Computed values

[PET-OMat, anharmonic (SCPH), static frequency at 300 K, on a structure that the potential relaxed and DFT didn't] lanthanum oxyselenide (La₂O₂Se) [P3̄m1], temperature: 300: static frequency of the lowest optical mode at Γ at 300 K by SCPH in a learned potential = 94 cm⁻¹
[PET-MAD, anharmonic (SCPH), static frequency at 300 K, on a structure that the potential relaxed and DFT didn't] ThMgSbN [P4/nmm], temperature: 300: static frequency of the lowest optical mode at Γ at 300 K by SCPH in a learned potential = 45 cm⁻¹
[PET-OMat, anharmonic (SCPH), static frequency at 300 K, on a structure that the potential relaxed and DFT didn't] HgSc₂S₄ [Fd3̄m], temperature: 300: static frequency of the lowest optical mode at Γ at 300 K by SCPH in a learned potential = 51 cm⁻¹
[PET-OMAD, anharmonic (SCPH), static frequency at 300 K (on a structure that the potential relaxed and DFT didn't)] RbSn3SbTe5 [Cm], temperature: 300: static frequency of the lowest optical mode at Γ at 300 K by SCPH in a learned potential = 14 cm⁻¹
[PET-OMAD, anharmonic (SCPH), static frequency at 300 K, on a structure that the potential relaxed and DFT didn't] BaNi₂Ge [P6₃/mmc], temperature: 300: static frequency of the lowest optical mode at Γ at 300 K by SCPH in a learned potential = 33 cm⁻¹
[PET-OMAD, anharmonic (SCPH), static frequency at 300 K (on a structure that the potential relaxed and DFT didn't)] CsK₂PO₄ [I4̄2m], temperature: 300: static frequency of the lowest optical mode at Γ at 300 K by SCPH in a learned potential = 37 cm⁻¹
[PET-MAD, anharmonic (SCPH), static frequency at 300 K, on a structure that the potential relaxed and DFT didn't] Cs₂Zr₂O₅ [C2/m], temperature: 300: static frequency of the lowest optical mode at Γ at 300 K by SCPH in a learned potential = 41 cm⁻¹
[PET-OMAD, anharmonic (SCPH), static frequency at 300 K (on a structure that the potential relaxed and DFT didn't)] LiGe₂SbTe₄ [Cmmm], temperature: 300: static frequency of the lowest optical mode at Γ at 300 K by SCPH in a learned potential = -5 cm⁻¹
[PET-OMAD, anharmonic (SCPH), static frequency at 300 K, on a structure that the potential relaxed and DFT didn't] LiReIr₄Zn₂ [P6̄m2], temperature: 300: static frequency of the lowest optical mode at Γ at 300 K by SCPH in a learned potential = 33 cm⁻¹
[PET-OMAD, anharmonic (SCPH), static frequency at 300 K, on a structure that the potential relaxed and DFT didn't] BaAuSnBi [Cmcm], temperature: 300: static frequency of the lowest optical mode at Γ at 300 K by SCPH in a learned potential = 26 cm⁻¹
[PET-OMAD, anharmonic (SCPH), static frequency at 300 K (on a structure that the potential relaxed and DFT didn't)] lead bromochloride (PbBrCl) [Pmn2₁], temperature: 300: static frequency of the lowest optical mode at Γ at 300 K by SCPH in a learned potential = 32 cm⁻¹
[PET-OMAD, anharmonic (SCPH), static frequency at 300 K (on a structure that the potential relaxed and DFT didn't)] lead bromide (PbBr₂) [P6̄2m], temperature: 300: static frequency of the lowest optical mode at Γ at 300 K by SCPH in a learned potential = -8 cm⁻¹
[PET-OMAD, anharmonic (SCPH), static frequency at 300 K (on a structure that the potential relaxed and DFT didn't)] sodium arsenide (Na₃As) [Fm3̄m], temperature: 300: static frequency of the lowest optical mode at Γ at 300 K by SCPH in a learned potential = 90 cm⁻¹